Calculated properties

With DFT (PBEsol), we obtain for PtSeTe (space group #8) a ΔE_f of -0.39 eV/atom.